Al₆Te₇ [#11] / LDA (remark: doubtful: it includes the strain energy of another functional's geometry) / E_form: -0.3 eV per atom